Computed values

overall reaction Rh(CH2CHCH2)3(g) + (29/3)O2(g) → Rh(s) + 9CO2(g) + (37/6)H2(g) + (4/3)H2O(g)
functional: optB88-vdW//rev-vdW-DF2
remark: this method missed its lab check, putting depositions too far uphill
electronic reaction energy: -39.63 eV
reaction free energy with each gas at 1 bar (200 °C): -43.52 eV
reaction free energy with each gas at 1 bar (300 °C): -44.17 eV
reaction free energy with each gas at 1 bar (400 °C): -44.83 eV

isolated Be⁰–Os⁰ atom pair, lowest electronic state found
functional: scalar-relativistic r2SCAN
highest occupied orbital energy (1.6 Å apart): -4.51 eV
highest occupied orbital energy (1.8 Å apart): -4.32 eV

wurtzite GaN with Ca on 16.7% of the cation sites and Ta on 8.33% of the cation sites, stress-free, one quasi-random Ga36Ca8Ta4N48 cell, lowest unconstrained path found for polarization reversal in 48 formula units
functional: r2SCAN+rVV10
remark: not checked against measurements
switching barrier: 83.6 meV per formula unit

dissociation step *CH3NCH(O)O → *CH3N + *HCOO on the (111) facet of Cu
functional: r2SCAN+rVV10//rev-vdW-DF2
remark: not checked against measurements
reaction energy (each species adsorbed separately): -1.04 eV

an isolated pair of neutral B and Cs atoms, lowest electronic state found, relative to the separate atoms
functional: scalar-relativistic PBE0
remark: not checked against measurements; the basis may hold a barely bound electron too tightly
interaction energy (0.15 Å apart): 9030.2 eV
interaction energy (0.45 Å apart): 819.1 eV

bare W(110) surface, MoCl5 adsorbed on a full inhibitor layer of thiophene (bound by thiophene → C4H4S*; 2.7 per nm²), 1.48 nm² cell
functional: r2SCAN+rVV10
remark: the adsorbed precursor is ionized, so this holds only at about one per cell
shortest distance from the molecule's Mo to an inhibitor's S: 3.48 Å
height of the precursor's Mo above the undisturbed layer's top heavy atom: 2.8 Å
net Bader charge of the adsorbed molecule: -0.85 e

wurtzite AlN (P63mc), Ge on N's site, charge 0, spin 1/2, about C1 symmetry, nucleus: Al with 3 N at 1.85 to 1.88 Å and 1 Ge at 2.28 Å, 2.28 Å from the atom with the most spin
functional: hybrid DFT (HSE06)
quadrupole coupling eQVzz/h of ²⁷Al: 7.24 MHz
field-gradient asymmetry η: 0.38
net spin on the atom (in its Voronoi cell): 0.124 electrons
net s spin on the atom (in its PAW sphere): 0.013 electrons
net p spin on the atom (in its PAW sphere): 0.041 electrons
net d spin on the atom (in its PAW sphere): 0.014 electrons

Zn-Si co-doped wurtzite Al0.67Sc0.33N with 4.17% Zn and 4.17% Si on the cation sites, stress-free, one quasi-random Al28Sc16Si2Zn2N48 cell
functional: r2SCAN+rVV10
mean Born effective charge of Al (perpendicular to c): 2.66 e
mean Born effective charge of Al (along c): 2.78 e
mean Born effective charge of Sc (perpendicular to c): 2.99 e
mean Born effective charge of Sc (along c): 3.24 e
mean Born effective charge of Si (perpendicular to c): 3.18 e
mean Born effective charge of Si (along c): 3.55 e

F-doped Janus 2H-WSSe monolayer, F on the S sublattice, free-standing
functional: hybrid DFT (HSE06)
remark: such sites, shapes and spins missed their lab check
net spin moment (charge +1): 0.0 μB
distance from the F atom to its nearest neighbour, W (charge +1): 2.22 Å
Bader charge of the F atom (charge +1): -0.74 e
net spin moment (charge 0): 1 μB
distance from the F atom to its nearest neighbour, W (charge 0): 2.14 Å
Bader charge of the F atom (charge 0): -0.75 e

gas-phase electron–RhF(NH2) collision process yielding the Rh(NH2)⁺ fragment ion, a neutral F atom and 2 free electrons
functional: B2GP-PLYP-D3(BJ)//ωB97X-D3(BJ)
remark: not checked against measurements; a ground state's spin is unsure
thermochemical threshold energy at 0 K: 11.68 eV

pristine Ir(111), surface Ir atom (bonded to H and 9 Ir, and to Si of the adsorbate; 0.2 Å above the adsorbate-free surface's top heavy atom) beside reacted SiH(NMe2)3 (split into C6H18N3Si (on Ir) and H (on Ir)), coverage 0.98 per nm²
functional: r2SCAN ΔSCF on r2SCAN+rVV10 geometries
remark: its lab check passed, but had no case like this; other products may be lower
core-level Ir 4f7/2 binding energy (from the Fermi level, calibrated to one measured line): 60.54 eV
core-level Ir 4f7/2 binding-energy shift (relative to the substrate's own line): -0.27 eV
initial-state part of the Ir 4f7/2 shift (relative to the substrate's own line): -0.50 eV
final-state (screening) part of the Ir 4f7/2 shift (relative to the substrate's own line): 0.23 eV

WSi2 (I4/mmm, tetragonal), Pt on the W site (Pt_W), rich limits set by the pure elements or spontaneous vacancies, ignoring other compounds
functional: DFT (r2SCAN)
remark: not checked against measurements; may not be converged with the cell's size
solution energy (W-rich, Pt from bulk Pt): 2.08 eV
solution energy (Si-rich, Pt from bulk Pt): 1.15 eV

substitutional hydrogen on an oxygen site, H_O, in amorphous indium gallium zinc oxide (In:Ga:Zn = 2:1:2)
functional: HISS
remark: a learned potential made the glass; not checked against measurements; leaves out levels buried in the valence band; some of its traps are shallow in r2SCAN, and may ionise in a larger cell
standard deviation over sites of the filled Kohn-Sham defect level (charge -1): 0.37 eV

SrZrO3 (perovskite, 8 f.u. cell, 6 Ca in place of Sr), one quasi-random cell, stress-free, space group P21/m
functional: r2SCAN+rVV10
remark: not checked against measurements
largest displacement of O from its ideal site: 0.65 Å

reaction N(CH3)2* → CH3NCH2* + H* on Si-terminated ZrSi2(021) (axes c < a < b)
functional: harmonic transition-state theory on rev-vdW-DF2
remark: this method missed its lab check on barriers
log10 of the forward rate constant in s⁻¹ (200 °C): 1.1
log10 of the forward rate constant in s⁻¹ (300 °C): 3.2
log10 of the forward rate constant in s⁻¹ (400 °C): 4.7
log10 of the backward rate constant in s⁻¹ (300 °C, per site at unit coverages): 5.0

Hf0.5Zr0.5O2, tetragonal, S.G. P42/nmc, 6.25% of cation sites occupied by Ti, stress-free, one quasi-random Hf15Zr15Ti2O64 cell
functional: r2SCAN+rVV10
remark: the cell is held, and may deform if free
effective polar phonon frequency: 173 cm-1